Compound	Case	Functional	Remark	Result
α-cristobalite SiO2(101) surface with a single-silanol density of 4.9 nm⁻²	reaction O-H* + SiMe(OMe)3 → O-SiMe(OMe)2* + MeOH (first ligand exchange), surface cell area 1.63 nm²	transition-state theory on ωB97M-V//r2SCAN+rVV10	r2SCAN+rVV10 missed its lab check on barriers; a higher saddle may lie on the way	base-10 logarithm of the rate constant (s⁻¹) at 100 °C, with the adsorbed state as the initial state -4.3; base-10 logarithm of the rate constant (s⁻¹) at 200 °C, with the adsorbed state as the initial state -1.0; base-10 logarithm of the rate constant (s⁻¹) at 300 °C, with the adsorbed state as the initial state 1.1; base-10 logarithm of the rate constant (s⁻¹) at 400 °C, with the adsorbed state as the initial state 2.6
2×1-reconstructed Si(100) with each dimer atom terminated by one H	reaction Si-H* + SiH2I2 → Si-SiH2I* + HI (ligand exchange on a hydrogen-ended surface), surface cell area 1.18 nm²	transition-state theory on r2SCAN+rVV10	not checked against measurements	base-10 logarithm of the rate constant (s⁻¹) at 300 °C, with the adsorbed state as the initial state -0.2; base-10 logarithm of the rate constant (s⁻¹) at 400 °C, with the adsorbed state as the initial state 1.8
H-terminated Si(001)-(2×1)	reaction SiHCl(g) + H* → SiH2Cl* (insertion in a surface bond) at a surface Ge atom next to Ge, surface cell area 2.36 nm²	transition-state theory on rev-vdW-DF2//r2SCAN+rVV10	not checked against measurements; a lower path may exist	base-10 logarithm of the rate constant (s⁻¹) at 400 °C, with the adsorbed state as the initial state 12.1